We ran r2SCAN+rVV10 on Cd3BeS4 (No. 121) and found that its magnetization M is 0.00 μB/atom.